Computed values

Calculations on Bi3SbS3Te3 in Pm (-0.8% uniaxial strain along [010]) with HSE06+D3(BJ) yield a calculated direct band gap of 0.849 eV.

With HSE06 hybrid DFT, we obtain for CdZn2In2O6 in R3m (+1.5% biaxial strain in the (11-20) plane) a calculated direct band gap of 1.957 eV, an elastic strain energy of 3.513 meV atom⁻¹ and an average of the two in-plane principal stresses (tension taken as positive) of 2.799 GPa.